Simulation summary

When Y$_2$Lu$_2$C$_3$ (I2$_1$3) is calculated with r2SCAN's bands and phonons, by Fröhlich's formula, the Fröhlich parameter max(α$_e$, α$_h$) with r²SCAN phonons is 0.6.